We ran RPBE//rev-vdW-DF2 on CH3NH adsorbed on the Mo(110) surface (remark: the same calculation in rev-vdW-DF2 missed its lab check) and found that its ΔEf (vs. CH4(g), NH3(g), H2(g)) is 0.49 eV.
We ran harmonic transition-state theory on optB88-vdW//rev-vdW-DF2 on the reaction SiHI* → SiH* + I* on Si-terminated NbSi2(10-12) (remark: the same calculation in rev-vdW-DF2 missed its lab check on barriers; the saddle is mainly another motion than the bond's breaking) and found that its log10 of the forward rate coefficient in s⁻¹ at 200 °C is 7.7, its log10 of the forward rate coefficient in s⁻¹ at 300 °C is 8.6, its log10 of the forward rate coefficient in s⁻¹ at 400 °C is 9.2 and its log10 of the reverse rate constant in s⁻¹ at 300 °C, per site at unit coverages is 2.6.